{"compound": "low-density a-InGaZnO4 (ρ = 5.24 g/cm³)", "system": "In atom (neighbours O at 2.09, 2.11, 2.19, 2.23 and 2.36 Å; nearest metal Ga at 2.90 Å; 2.26 Å from the defect) at an O vacancy (charge +2; the missing O was bonded to 1 In, 1 Ga and 2 Zn; nearest metals In at 2.3 Å, Zn at 2.4 Å, Zn at 2.5 Å, Ga at 2.8 Å and Zn at 3.4 Å)", "method": "r2SCAN", "remark": "not checked against measurements; a learned potential made the glass; without the cell's charged background, about 0.2 eV higher per unit of positive charge; with the core hole its sign may differ", "initial-state contribution to the In 1s binding energy shift from the average over In atoms in the defect-free film [eV]": 0.97, "initial-state chemical shift of the In 1s XPS binding energy from the same atom's defect-free value [eV]": 0.67}